formula & space group & case & method & result & expt. \\
\hline
LiFeCr2O8 & P-4 & - & PBE0 & atomic volume 21.4 A^3/atom & - \\
SmBiPo & P4/nmm & - & r2SCAN+rVV10 & mass per unit volume 9.99 g cm⁻³; formation energy with respect to competing phases -74 meV atom⁻¹; total density of states (TDOS) at E$_{F}$ 0.27 per eV per atom & - \\
SnGaIn$_{4}$Mg$_{2}$ & P4/mmm & - & PBE & enthalpy of formation -0.04 eV atom⁻¹ & - \\
defect spinel Ti$_{3}$Zn$_{2}$O$_{8}$ & - & - & r2SCANh & calculated smallest direct gap 4.11 eV; mass per unit volume 4.58 g cm⁻³; formation energy with respect to competing phases -12 meV atom⁻¹ & density = 4.52 g/cm³ (ordered spinel, X-ray density) \\
Hf$_{7}$Ge$_{3}$O$_{20}$ & C2 & - & DD-r2SCANH with spin-orbit coupling & calculated energy gap 6.77 eV & - \\
B$_{12}$O$_{17}$Cl$_{2}$ & C2 & - & r2SCAN+rVV10 & rigidity modulus 26.9 GPa; tensile modulus 66.8 GPa & - \\
SrZn2 & P42/mmc & no spin & r2SCAN & enthalpy of formation -0.25 eV atom⁻¹ & - \\
Ag$_{3}$Cs$_{3}$P$_{2}$ & R$\bar{3}$m & - & HSE06 with spin-orbit coupling & HSE06 direct–fundamental gap difference including SOC 0.00 eV; HSE06 band gap reduction due to spin-orbit coupling 0.01 eV & - \\